{"compound": "Zn2SnSiN4", "space_group": "#82", "system": "neutral vacant tin site, 40-atom cell, from the pure elements", "method": "r2SCAN", "formation energy E_f [eV]": 6.65}
{"compound": "Pd5AuAs", "space_group": "#123", "system": "neutral vacant gold site, 28-atom cell, from the pure elements", "method": "rMS-RPBEl", "remark": "doubtful: it includes the strain energy of another functional's geometry", "formation energy E_f [eV]": 1.86}
{"compound": "La2Pt2SbP", "space_group": "#156", "system": "neutral antisite phosphorus on the platinum sublattice (next to 3 Sb), 24-atom cell, from the pure elements", "method": "LDA", "remark": "doubtful: it includes the strain energy of another functional's geometry", "formation energy E_f [eV]": 1.48}
{"compound": "Nb3Mo3CN5", "space_group": "P3m1", "system": "neutral Nb vacancy (site 3 of 3), 48-atom cell, from the pure elements", "method": "r2SCAN", "formation energy E_f [eV]": 1.26}
{"compound": "Ni7B3", "space_group": "#186", "system": "neutral vacant nickel site (site 1 of 3), 40-atom cell, B-rich", "method": "PBEsol", "formation energy E_f [eV]": 1.49}
{"compound": "Ca2RuIr3Si4", "space_group": "#115", "system": "neutral ruthenium self-interstitial, 40-atom cell, from the pure elements", "method": "r2SCAN+SOC", "remark": "doubtful: it includes the strain energy of another functional's geometry", "formation energy E_f [eV]": 3.03}
{"compound": "PtSTe", "space_group": "#12", "system": "neutral antisite platinum on the tellurium sublattice, 36-atom cell, from the pure elements", "method": "PET-OMat-S (machine-learned potential)", "remark": "doubtful: it includes the strain energy of another functional's geometry", "formation energy E_f [eV]": 1.46}
{"compound": "MnBi2Te4", "space_group": "P-1", "system": "neutral Mn vacancy (site 2 of 2), 28-atom cell, from the pure elements", "method": "MACE-MPA-0 (machine-learned potential)", "remark": "not the ground state", "formation energy E_f [eV]": 0.43}